DFT results

Q: What does DFT-r2SCAN give for ErGa6 (#125)?
A: The interband ε2 (0.5 eV) is 47, the interband ε2 (0.75 eV) is 40, the interband ε2 (1 eV) is 39, the interband ε2 (1.25 eV) is 44, the interband ε2 (1.5 eV) is 50 and the interband ε2 (2 eV) is 37.

Q: What does DFT-r2SCAN give for Ni5Si3 (#193)?
A: The interband ε2 (0.5 eV) is 36, the interband ε2 (0.75 eV) is 21, the interband ε2 (1 eV) is 16, the interband ε2 (1.25 eV) is 24, the interband ε2 (1.5 eV) is 28 and the interband ε2 (2 eV) is 18.

Task: estimate the r²SCAN+rVV10 result for Sr2Sn3Bi3 (#189).
Answer: interband ε2 (0.5 eV) 14, interband ε2 (0.75 eV) 13, interband ε2 (1 eV) 12, interband ε2 (1.25 eV) 17, interband ε2 (1.5 eV) 23 and interband ε2 (2 eV) 27

Task: estimate the DFT-r2SCAN result for Nb2Ni9Au (#123).
Answer: interband ε2 (3 eV) 20 and interband ε2 (5 eV) 7.2

Q: What does DFT-r2SCAN give for Ni9Ge2Si (#123)?
A: The interband ε2 (0.5 eV) is 22, the interband ε2 (0.75 eV) is 38, the interband ε2 (1 eV) is 67, the interband ε2 (1.25 eV) is 83, the interband ε2 (1.5 eV) is 56 and the interband ε2 (2 eV) is 29.

Q: What does DFT-r2SCAN give for CaSc2Ga4 (#71)?
A: The interband ε2 (0.5 eV) is 30, the interband ε2 (0.75 eV) is 25, the interband ε2 (1 eV) is 20, the interband ε2 (1.25 eV) is 28, the interband ε2 (1.5 eV) is 22 and the interband ε2 (2 eV) is 14.

Q: What does DFT-r2SCAN give for BaRuRhAs2 (I-4m2)?
A: The interband ε2 (0.5 eV) is 9.7, the interband ε2 (0.75 eV) is 5.8, the interband ε2 (1 eV) is 11, the interband ε2 (1.25 eV) is 17, the interband ε2 (1.5 eV) is 17 and the interband ε2 (2 eV) is 15.

Q: What does DFT-r2SCAN give for Ti4MnFe (#123)?
A: The interband ε2 (3 eV) is 23 and the interband ε2 (5 eV) is 8.7.